crystal & symmetry & case & functional & remark & result & experiment \\
\hline
Co$_{2}$PdF$_{6}$ & #162 & - & the learned potential PET-OMATPES, at its own relaxed structure and not DFT's & - & MLIP-relaxed volume 12.14 Å³/atom; formation energy from a machine learning potential at its own optimized geometries -1.947 eV atom⁻¹; energy relative to competing phases from a machine-learning potential at its own optimized geometries 15 meV atom⁻¹ & - \\
LaLuIr4P4 & P4mm & - & r2SCAN meta-GGA & - & mean atomic volume 16.4 Å³/atom & - \\
EuCuIn$_{4}$ & #63 & - & r2SCAN meta-GGA & - & G 29.3 GPa; Young modulus 75 GPa & - \\
Ni5PbGeBi & I4mm & - & r²SCAN+rVV10 & - & largest atomic magnetic moment 0.08 μ_B; J$_{s}$ 0.03 T; Fermi-level spin polarization magnitude 20 % & - \\
CaPt4B & P6/mmm & - & r2SCAN meta-GGA & - & mass density 14.20 g/cc; cohesive energy 5.88 eV atom⁻¹; N(E$_{F}$) 0.44 per eV per atom & - \\
BaPdS$_{2}$ & #63 & - & HSE06 hybrid DFT & - & calculated bandgap 1.16 eV & - \\
Bi$_{2}$ThO$_{4}$Se & #123 & - & r2SCAN meta-GGA & - & mean atomic volume 17.3 Å³/atom & - \\
Ca2GeSiN4 & I-4 & gap: G0W0, wavelength: 589, thickness: 500 & r²SCAN with independent particles and G0W0's gap, at 589 nm & - & refractive index n at 589 nm (below the direct band gap) 2.17; refractive-index anisotropy Δn at 589 nm (when below the direct energy gap) 0.052 & - \\
CsTl$_{2}$LaO$_{5}$ & #123 & - & r2SCAN meta-GGA & - & first-step weight loss due to O$_{2}$ release 3.5 % & - \\
Li$_{2}$MnHfF$_{8}$ & #82 & - & r²SCAN+U & the magnetic order is undecided & largest atomic magnetic moment 4.36 μ_B; J$_{s}$ 0.45 T; energy advantage of parallel spin alignment over the best alternative arrangement 0.0 meV per magnetic atom & - \\
KMg$_{2}$Sb$_{2}$ & #164 & spin-unpolarized & r2SCAN meta-GGA & - & heat of formation -0.52 eV atom⁻¹ & - \\
Na$_{2}$IrO$_{4}$ & #55 & - & r2SCAN meta-GGA & - & mass density 5.95 g/cc; E$_{compound}$ − E$_{competing}$ phases -12 meV atom⁻¹; cohesive energy 4.23 eV atom⁻¹; N(E$_{F}$) 0.56 per eV per atom & - \\
MgAu$_{3}$ & #139 & - & DFT (PBE) & - & calculated bandgap 0.00 eV & - \\
SnTe & #62 & - & r²SCAN+rVV10 & - & calculated bandgap 0.28 eV & SnTe (Fm-3m): band gap = 0.18 eV \\
CsCoFeO$_{4}$ & #149 & - & r²SCAN with spin-orbit coupling in second variation & - & magnetocrystalline anisotropy constant K (r2SCAN) -0.04 MJ/m³; r2SCAN MAE per magnetic atom -0.015 meV; r2SCAN orbital moment on the atom with the largest magnetic moment 0.012 μ_B & - \\
AgGaCl4 & Cmcm & - & r2SCAN meta-GGA & - & magnetic moment 0.00 μ_B/atom & - \\
Rb$_{2}$KCuSe$_{2}$ & #160 & - & DFT (PBEsol) & - & magnetic moment 0.00 μ_B/atom & - \\
Li$_{6}$Cd$_{3}$As$_{4}$ & #111 & - & r2SCAN meta-GGA & - & mass density 4.67 g/cc; E$_{compound}$ − E$_{competing}$ phases 152 meV atom⁻¹; cohesive energy 2.37 eV atom⁻¹ & - \\
Na$_{2}$TlVO$_{4}$ & #121 & - & HSE06 hybrid DFT & - & calculated bandgap 4.39 eV & - \\
Mg$_{3}$(PO$_{4}$)$_{2}$ & #166 & - & r2SCAN meta-GGA & - & calculated minimum vertical gap between the valence and conduction bands 5.81 eV & - \\
CsCu(BF$_{4}$)F$_{2}$ & #63 & - & r2SCAN meta-GGA & the magnetic order is undecided & largest atomic magnetic moment 0.77 μ_B; J$_{s}$ 0.08 T; energy advantage of parallel spin alignment over the best alternative arrangement 0.0 meV per magnetic atom & - \\
Co$_{4}$CeB & P6/mmm, no. 191 & - & r2SCAN meta-GGA & - & calculated bandgap 0.00 eV & - \\
RbBaAs & #194 & - & r2SCAN meta-GGA & - & heat of formation -0.96 eV atom⁻¹ & - \\
CsTaTe3 & C2221 & - & r2SCAN meta-GGA & - & heat of formation -0.77 eV atom⁻¹ & - \\